Computed values

With transition-state theory on r2SCAN+rVV10, we obtain for bis(acetylacetonato)dicarbonylruthenium adsorbed on a full inhibitor layer of (dimethylamino)trimethylsilane (bound by SiMe3(NMe2) + H* → SiC3H9* + C2H7N; 2.8 per nm²) on a-SiO2 (4.1 OH/nm²) (at a gas pressure of 10 Pa, in a 1.45 nm² simulation cell) (remark: not checked against measurements; one patch of a glass that a learned potential made; the slab has a lower form; with estimated vibrations) a log10 of the equilibrium fractional coverage of the molecular (non-dissociated) precursor state at 250 °C, ignoring its reactions of -7.9. Calculations on (cyclopentadienyl)tris(dimethylamido)hafnium adsorbed on a full inhibitor layer of bis(dimethylamino)dimethylsilane (bound by SiMe2(NMe2)2 → SiC4H12N* + C2H6N*; 1.3 per nm²) on pristine W(110) (at a gas pressure of 10 Pa, in a 1.48 nm² simulation cell) with transition-state theory on r2SCAN+rVV10 (remark: not checked against measurements; with estimated vibrations) yield a log10 of the equilibrium fractional coverage of the molecular (non-dissociated) precursor state at 250 °C, ignoring its reactions of -8.8. Calculations on tricarbonyl(trimethylenemethane)ruthenium adsorbed on a full inhibitor layer of benzotriazole (bound by benzotriazole + NH2* → C6H4N3* + NH3; 3.4 per nm²) on a-Si3N4 slab terminated by NH2 (4.3 nm⁻²) and NH (4.3 nm⁻²) (at a gas pressure of 10 Pa, in a 1.16 nm² simulation cell) with transition-state theory on r2SCAN+rVV10 (remark: not checked against measurements; one patch of a glass that a learned potential made; the slab has a lower form; with estimated vibrations) yield a log10 of the equilibrium fractional coverage of the molecular (non-dissociated) precursor state at 250 °C, ignoring its reactions of -8.6. With transition-state theory on optB88-vdW//r2SCAN+rVV10, we obtain for tris(dimethylamino)silane adsorbed on a full inhibitor layer of aniline (bound by aniline → C6H6N* + ½ H2; 1.9 per nm²) on pristine Ru(0001) (at a gas pressure of 10 Pa, in a 1.57 nm² simulation cell) (remark: not checked against measurements; with estimated vibrations) a log10 of the equilibrium fractional coverage of the molecular (non-dissociated) precursor state at 250 °C, ignoring its reactions of -5.0. Calculations on bis(tert-butylimido)bis(dimethylamido)molybdenum adsorbed on a full inhibitor layer of bis(dimethylamino)dimethylsilane (bound by SiMe2(NMe2)2 + H* → SiC4H12N* + C2H7N; 1.8 per nm²), less one molecule per cell, on a-Al2O3 (7.2 OH/nm²) (at a gas pressure of 10 Pa, in a 1.11 nm² simulation cell) with transition-state theory on HSE06-D3(BJ)//r2SCAN+rVV10 (remark: not checked against measurements; crowded by its periodic images; it binds more strongly between the inhibitors; one patch of a glass that a learned potential made; rates may be too high at low temperature; the slab has a lower form; with estimated vibrations) yield a log10 of the equilibrium fractional coverage of the molecular (non-dissociated) precursor state at 250 °C, ignoring its reactions of -3.6. With transition-state theory on r2SCAN+rVV10, we obtain for 1,3-dimethylimidazol-2-ylidene adsorbed on pristine Mo(110) (at a gas pressure of 10 Pa, in a 1.12 nm² simulation cell) a log10 of the equilibrium fractional coverage of the molecular (non-dissociated) precursor state at 250 °C, ignoring its reactions of 0.0. With transition-state theory on optB88-vdW//r2SCAN+rVV10, we obtain for bis(cyclopentadienyl)ruthenium adsorbed on TiN(111) ending in a complete oxygen layer at the would-be nitrogen sites, with every third O atom bonded to H (at a gas pressure of 10 Pa, in a 0.93 nm² simulation cell) (remark: not checked against measurements) a log10 of the equilibrium fractional coverage of the molecular (non-dissociated) precursor state at 250 °C, ignoring its reactions of -3.8.